compound  case  theory  remark  result  experiment
monolayer PdSe2 on Ti(0001)  -  r²SCAN+rVV10 with HSE06 band edges  the sheet didn't stay whole; this method failed a lab check: a barrier's change between two contacts, against spectra  n-type SBH 1.079 eV; p-type SBH 1.166 eV  -
Cu(111) on ZrO2(001) (baddeleyite structure)  -  r²SCAN+rVV10 with HSE06 band edges  -  n-type SBH 1.27 eV  Cu on ZrO2: Schottky barrier for electrons 3.25 eV (ALD film on (100) Si, internal photoemission)
MoIr3 on AlN(000-1)  -  r²SCAN with HSE06 band edges  this method failed its lab check  n-type SBH 2.47 eV; p-type SBH 3.13 eV  -
ZnO(0001)/VSn2 interface  -  r²SCAN with HSE06 band edges  this method failed its lab check  n-type SBH -0.86 eV; p-type SBH 3.36 eV  -
Be(0001) contact on AgGaTe2(110)  -  r²SCAN+rVV10 with HSE06 band edges  this method failed a lab check: a barrier's change between two metals on one substrate  n-type SBH 0.22 eV; p-type SBH 0.83 eV  -
ML MoSSe (S side down) supported on MoSi2(110)  -  r²SCAN+rVV10 with HSE06 band edges  this method failed a lab check: a barrier's change between two contacts, against spectra  n-type SBH 0.391 eV; p-type SBH 1.556 eV  -
Ge(100)/NbPd3 interface  -  r²SCAN with HSE06 band edges  this method failed its lab check  n-type SBH 0.61 eV; p-type SBH 0.05 eV  -
Nb4O5(100) contact on AlInP2(100) [zincblende (110)]  -  r²SCAN+rVV10 with HSE06 band edges  this method failed a lab check: a barrier's change between two metals on one substrate  n-type SBH 1.16 eV; p-type SBH 1.02 eV  -
hexagonal NbN(10-10) contact on BaH2(001)  -  r²SCAN+rVV10 with HSE06 band edges  this method failed a lab check: a barrier's change between two metals on one substrate  n-type SBH 2.70 eV; p-type SBH 1.18 eV  -
c-BN(110)/RhIn interface  -  r²SCAN with HSE06 band edges  this method failed its lab check  n-type SBH 2.72 eV; p-type SBH 3.06 eV  -
ML GeS supported on Al(111)  -  r²SCAN+rVV10 with HSE06 band edges  this method failed a lab check: a barrier's change between two contacts, against spectra  n-type SBH 0.89 eV; p-type SBH 1.51 eV  -
Pnma Co2Si(001) on P21/c As2Se3(010)  -  r²SCAN+rVV10 with HSE06 band edges  this method failed a lab check: a barrier's change between two metals on one substrate  n-type SBH 1.17 eV; p-type SBH 0.80 eV  -
GaN with an a-La0.8Sc0.2O1.5 overlayer  -  r²SCAN with hybrid band edges  a learned potential made the glass; this method failed a lab check: barrier for electrons  band offset CBM(La0.8Sc0.2O1.5) − CBM(GaN) 2.052 eV  -
S_As at the Ag(110)/GaAs(110) interface  incorporated dose: 2.2x10^14 at/cm2  DFT-HSE06  a lone dopant may differ; an idealized interface; the same calculation in r2SCAN failed its lab check on Si and Ge  electron barrier height 0.79 eV; hole Schottky barrier height 0.56 eV  -
NiAl(110) on HfO2(100) (polar orthorhombic hafnia structure)  -  r²SCAN+rVV10 with HSE06 band edges  -  n-type SBH 1.81 eV  -
4H-SiC with an a-Si0.5Y0.5O1.5N0.17 overlayer  -  r²SCAN with hybrid band edges  a learned potential made the glass; this method failed a lab check: barrier for electrons  band offset CBM(Si0.5Y0.5O1.5N0.17) − CBM(4H-SiC) 1.607 eV  -
monolayer antimonene on ZrN(100)  -  r²SCAN+rVV10 with HSE06 band edges  the sheet didn't stay whole; this method failed a lab check: a barrier's change between two contacts, against spectra  n-type SBH 0.565 eV; p-type SBH 0.904 eV  -
TiSi2(111) (Fddd) contact on Zr3GeO8(103)  -  r²SCAN+rVV10 with HSE06 band edges  this method failed a lab check: a barrier's change between two metals on one substrate  n-type SBH 1.37 eV; p-type SBH 4.34 eV  -
Si(110)/ErSi interface, with segregated Be  -  r²SCAN with HSE06 band edges  this method failed its lab check; 4f levels left out  n-type SBH 0.41 eV; p-type SBH 0.71 eV  -
Sn impurity on the Si site at the interface between C54-phase TiSi2(111) and Si(001)  incorporated dose: 1.12x10^14 at/cm2  DFT-r2SCAN  an idealized interface; this method failed its lab check  electron barrier height 0.33 eV; hole Schottky barrier height 0.45 eV  -
Ge(100)/SnP3 interface  -  r²SCAN with HSE06 band edges  this method failed its lab check  n-type SBH 0.37 eV; p-type SBH 0.28 eV  -
Ni in place of Ti at the interface of TiSi(111) on Si(001)  1.12×10¹⁴ per cm²  DFT-r2SCAN  another sort of site lies lower; an idealized interface; this method failed its lab check  electron barrier height 0.39 eV; hole Schottky barrier height 0.39 eV  -
Pnnm NiSb2(010) on 4H SiC(11-20)  -  r²SCAN+rVV10 with HSE06 band edges  this method failed a lab check: a barrier's change between two metals on one substrate  n-type SBH 1.67 eV; p-type SBH 1.47 eV  -
AlGaAs2(001)/NbB2 interface  -  r²SCAN with HSE06 band edges  this method failed a lab check: a barrier's change between two contacts on one III–V crystal; this method failed a lab check: a barrier's change between two nitrides or other such compounds on Si or Ge  n-type SBH 0.78 eV; p-type SBH 0.96 eV  -
YPt2(110) contact on BP(110)  -  r²SCAN+rVV10 with HSE06 band edges  this method failed a lab check: a barrier's change between two metals on one substrate  n-type SBH 1.38 eV; p-type SBH 0.57 eV  -
ZnO(10-10)/PdH interface  -  r²SCAN with HSE06 band edges  this method failed its lab check  n-type SBH 0.15 eV; p-type SBH 2.35 eV  -
GaAs with an a-Ba0.6Si0.4O1.4 overlayer  -  r²SCAN with hybrid band edges  a learned potential made the glass; this method failed its lab check  band offset CBM(Ba0.6Si0.4O1.4) − CBM(GaAs) 2.53 eV; band offset VBM(GaAs) − VBM(Ba0.6Si0.4O1.4) 2.516 eV  -
Mo3Ge(100) contact on Ca4P2O(001)  -  r²SCAN+rVV10 with HSE06 band edges  this method failed a lab check: a barrier's change between two metals on one substrate  n-type SBH 0.47 eV; p-type SBH 1.57 eV  -
Ir(111) on HfO2(001) (baddeleyite structure)  -  r²SCAN+rVV10 with HSE06 band edges  -  n-type SBH 2.30 eV  -
Ni(001) on B2O3(01−11) (trigonal boria structure)  -  r²SCAN+rVV10 with HSE06 band edges  -  n-type SBH 3.36 eV  -
Si(100)/Be interface  -  r²SCAN with HSE06 band edges  -  n-type SBH 0.56 eV; p-type SBH 0.56 eV  Be on Si: Schottky barrier for electrons 0.75 eV (lightly doped n-type, diode saturation current), Schottky barrier for holes 0.56 eV (p-type)
ML WSe2 with an a-Al0.8Si0.2N1.07 overlayer  -  r²SCAN with hybrid band edges  a learned potential made the glass; this method failed its lab check  band offset CBM(Al0.8Si0.2N1.07) − CBM(WSe2) 1.267 eV; band offset VBM(WSe2) − VBM(Al0.8Si0.2N1.07) 1.153 eV  -